Simulation summary

Formula & Space group & Method & Eg (r2SCAN+SOC) [eV] & expt. \\
\hline
Cd₃Cl₈Pb & #166 & r2SCAN with spin–orbit coupling & 3.38 & - \\
C6H10Cu4I4N8S2 & P-1 & r2SCAN with spin–orbit coupling & 1.84 & - \\
ordered Cs₀.₅K₀.₅ClF & #107 & r2SCAN with spin–orbit coupling & 3.15 & - \\
C₃KN₅O₄ & #14 & r2SCAN with spin–orbit coupling & 1.59 & - \\
CdHg₂S₂Se & #36 & r2SCAN with spin–orbit coupling & 0.27 & - \\
CsBa2YBr8 & P2/m & r2SCAN with spin–orbit coupling & 4.01 & - \\
C₆H₆AsBrO₃ & #14 & r2SCAN with spin–orbit coupling & 4.18 & - \\
P₇Pb & #14 & r2SCAN with spin–orbit coupling & 0.89 & - \\
Rb2TeI4 & I4/mmm & r2SCAN with spin–orbit coupling & 1.65 & - \\
F₄LiTlZn & #11 & r2SCAN with spin–orbit coupling & 4.28 & - \\
Tl2PbMo2O8 & R-3m & r2SCAN with spin–orbit coupling & 3.19 & - \\
CaSiSr & #62 & r2SCAN with spin–orbit coupling & 0.69 & - \\
Ba3GeS5 & Pnma & r2SCAN with spin–orbit coupling & 2.51 & band gap = 3.0 eV (orthorhombic, single crystal) \\
Bi₂Rh₂ScTa & #31 & r2SCAN with spin–orbit coupling & 0.72 & - \\
anosovite-type tantalum(V) nitride & - & r2SCAN with spin–orbit coupling & 1.61 & - \\
C₇H₇ClN₂S & #2 & r2SCAN with spin–orbit coupling & 3.58 & - \\
Br₄CuNa & #14 & r2SCAN with spin–orbit coupling & 0.31 & - \\
Cu₂F₈Sr & #12 & r2SCAN with spin–orbit coupling & 1.16 & - \\
BiCa₂PRb₂ & #99 & r2SCAN with spin–orbit coupling & 1.18 & - \\
C12H7Cl2NO6 & Pc & r2SCAN with spin–orbit coupling & 1.47 & - \\
SrYCuTeSe2 & Cmcm & r2SCAN with spin–orbit coupling & 1.01 & - \\
C₁₆H₁₃BN₂ & #4 & r2SCAN with spin–orbit coupling & 2.26 & - \\
C₂₄H₂₁F₂NO₃ & #1 & r2SCAN with spin–orbit coupling & 3.71 & - \\
InZr2(PO4)3 & R-3c & r2SCAN with spin–orbit coupling & 4.37 & - \\
AsCs₃Te₃ & #12 & r2SCAN with spin–orbit coupling & 1.41 & - \\
AsIrSe & #29 & r2SCAN with spin–orbit coupling & 1.39 & - \\
C₃₂H₃₀O₈S₂ & #2 & r2SCAN with spin–orbit coupling & 0.75 & - \\
Tl2Ba(CO3)2 & R-3m & r2SCAN with spin–orbit coupling & 3.21 & - \\
InLa₂O₇Sb & #74 & r2SCAN with spin–orbit coupling & 2.94 & - \\
silica (SiO₂) & #180 & r2SCAN with spin–orbit coupling & 6.29 & SiO2 (amorphous, fused silica): band gap = 9.0 eV (298 K) \\
SeSnTe & #12 & r2SCAN with spin–orbit coupling & 0.00 & - \\
F₆InRbZr & #163 & r2SCAN with spin–orbit coupling & 2.62 & - \\